Computed values

Formula, Symmetry, Method, Remark, Result
P63mc ZnO(10-10) grown on C2/m HgCdO2(100), -, r2SCAN+rVV10, -, work of separation (WoS) 0.936 J/m2; shortest nearest-neighbour distance across the interface 2.04 angstrom; interface dipole potential 0.279 eV
Ca4Au3Pb, P4/mmm, PBEsol, -, rigidity modulus 24 GPa; Young's modulus E 62 GPa
P-3m1 SnSe2(0001)/R-3m CdCl2(0001), -, r2SCAN+rVV10 with HSE06 band edges, -, valence band offset (film relative to the substrate) 2.35 eV; conduction band offset (film relative to the substrate) -1.24 eV
Fm-3m Pt(111) grown on P63mc InN(0001)A, -, r2SCAN+rVV10, -, shortest nearest-neighbour distance across the interface 1.96 angstrom; interface dipole potential 0.748 eV
P21/m Pt6Si5(001) on Pnma GeSe(100), -, r2SCAN+rVV10, this method failed a lab check: work of separation, work of separation (WoS) 1.18 J/m2
Ti2AlN (titanium aluminum nitride), R-3m, r²SCAN, -, formation energy from the elements -1.22 eV atom⁻¹
P63/mmc RhTe(10-10) grown on Fm-3m SrS(100), -, r2SCAN+rVV10, this method failed a lab check: work of separation, work of separation (WoS) 0.346 J/m2
P-6m2 NbN(10-10) grown on Fm-3m CaTe(100), -, r2SCAN+rVV10, -, shortest nearest-neighbour distance across the interface 2.95 angstrom; interface dipole potential 0.869 eV
"Si0.25Ge0.6875Sn0.0625/Si1−xGex (x = 0.25) heterojunction, coherently strained to (001)-oriented Si0.5Ge0.5", -, HSE06 with spin–orbit coupling, -, conduction band offset (second layer relative to the first layer) -0.333 eV; valence band offset (first layer relative to the second layer) 0.571 eV; computed energy gap of the first layer 0.631 eV; computed energy gap of the second layer 0.869 eV
"In0.125Ga0.875As0.1875Sb0.8125/AlxGa1−xSb (x = 0.875) heterojunction, coherently strained to (001)-oriented GaSb", -, HSE06 with spin–orbit coupling, -, conduction band offset (second layer relative to the first layer) 0.728 eV; valence band offset (first layer relative to the second layer) 0.311 eV; computed energy gap of the first layer 0.355 eV; computed energy gap of the second layer 1.39 eV
R-3 NiTiO3(0001) on R-3m GeSb2Te4(0001), -, r2SCAN+rVV10 with HSE06 band edges, -, valence band offset (film relative to the substrate) -1.31 eV; conduction band offset (film relative to the substrate) 2.63 eV
SrLaScSiO6, F-43m, r²SCAN, -, in-plane strain for the best match to the Si(001) substrate without symmetry breaking 0.1 %; minimum matching area on Si(001) within 2% lattice mismatch 30 Å²; lattice mismatch strain with Si(001) for the best simple match that retains symmetry 0.1 %; epitaxial strain on Si(001) (best simple match) 0.1 %
I4/mmm Ba2SnO4(001) contacted by Im-3m Fe(100), -, r2SCAN+rVV10 with HSE06 band edges, this method failed a lab check: a barrier's change between two metals on one substrate, Schottky barrier Φ_n 0.366 eV; Schottky barrier Φ_p 4.06 eV
1L-WSSe/1L-WSeS, -, r2SCAN+rVV10 with HSE06 band edges, this method failed a lab check: barrier for holes, valence band offset (bottom layer relative to the top layer) -0.659 eV
Pa-3 FeS2(100)/Pnnm FeP2(101), -, r2SCAN+rVV10 with HSE06 band edges, -, valence band offset (film relative to the substrate) -0.991 eV; conduction band offset (film relative to the substrate) -0.367 eV
Pm-3m KZnF3(100)/Pm-3m KMnF3(100), -, r2SCAN+rVV10 with HSE06 band edges, -, valence band offset (film relative to the substrate) -2.41 eV; conduction band offset (film relative to the substrate) -1.11 eV
P4/nmm SnO(001)/C2/m AlNbO4(20-1), -, r2SCAN+rVV10 with HSE06 band edges, -, valence band offset (film relative to the substrate) 2.55 eV; conduction band offset (film relative to the substrate) -2.32 eV
Pm-3m LaPb3(111) grown on F-43m BAs(111)B, -, r2SCAN+rVV10, this method failed a lab check: work of separation, work of separation (WoS) 1.30 J/m2
Fm-3m TbAs(100) on Fm-3m CaS(100), -, r2SCAN+rVV10, -, shortest nearest-neighbour distance across the interface 2.88 angstrom; interface dipole potential 0.793 eV
P2/c YTaO4(001) grown on P63mc GaN(11-20), -, r2SCAN+rVV10, -, work of separation (WoS) 2.55 J/m2; shortest nearest-neighbour distance across the interface 1.87 angstrom; interface dipole potential 0.612 eV
P6/mmm LaGa2(0001) on Pmc21 AlGaN2(100) [wurtzite (11-20)], -, r2SCAN+rVV10, -, shortest nearest-neighbour distance across the interface 2.30 angstrom; interface dipole potential -1.46 eV
P4/nmm BiOF(001) contacted by Pnma Cr3C(011), -, r2SCAN+rVV10 with HSE06 band edges, this method failed a lab check: a barrier's change between two metals on one substrate, Schottky barrier Φ_n 0.731 eV; Schottky barrier Φ_p 3.47 eV
Ca4Sn3Ge (calcium tin germanide), Pmm2, r²SCAN, -, formation energy from the elements -0.73 eV atom⁻¹
"PbTiO3/KxNa1−xSbO3 (x = 0.5) heterojunction, coherently strained to (001)-oriented KTaO3", -, a dielectric-dependent hybrid with spin–orbit coupling, -, valence band offset (first layer relative to the second layer) 1.62 eV; computed energy gap of the first layer 2.37 eV; computed energy gap of the second layer 1.95 eV
Fm-3m SrCl2(111) on P-3m1 HfS2(0001), -, r2SCAN+rVV10 with HSE06 band edges, -, valence band offset (film relative to the substrate) -1.45 eV; conduction band offset (film relative to the substrate) 3.35 eV
Fm-3m Xe(110) on I-42d AgAlTe2(110), -, r2SCAN+rVV10 with HSE06 band edges, -, valence band offset (film relative to the substrate) -2.65 eV; conduction band offset (film relative to the substrate) 2.36 eV
PtO2 (2L), -, r2SCAN+rVV10, -, reversible work of separation per unit interface area 0.422 J/m2; interlayer shear force constant per unit area 48.3 GPa/nm; vertical distance between the layers' facing surface atoms 2.28 angstrom
P4/nmm LaOCl(001)/C2/m As2Te3(100), -, r2SCAN+rVV10 with HSE06 band edges, -, valence band offset (film relative to the substrate) -2.89 eV; conduction band offset (film relative to the substrate) 2.04 eV
Pm-3m RuAl(110) on C2/c SrAl4O7(001), -, r2SCAN+rVV10 with HSE06 band edges, this method failed a lab check: a barrier's change between two metals on one substrate, Schottky barrier Φ_n 2.15 eV; Schottky barrier Φ_p 3.44 eV
P2/c InNbO4(110) grown on Pnma GdAlO3(100), -, r2SCAN+rVV10, -, work of separation (WoS) 1.66 J/m2; shortest nearest-neighbour distance across the interface 2.15 angstrom; interface dipole potential 0.857 eV
P-6m2 InSe(0001) on P4/nmm BiOI(001), -, r2SCAN+rVV10, -, work of separation (WoS) 0.201 J/m2; shortest nearest-neighbour distance across the interface 3.76 angstrom; interface dipole potential 0.0156 eV
"InxGa1−xSb (x = 0.375)/InxGa1−xSb (x = 0.5625) heterojunction, coherently strained to (001)-oriented In0.125Al0.875Sb", -, HSE06 with spin–orbit coupling, -, conduction band offset (second layer relative to the first layer) -0.00376 eV; valence band offset (first layer relative to the second layer) -0.0535 eV; computed energy gap of the first layer 0.283 eV; computed energy gap of the second layer 0.226 eV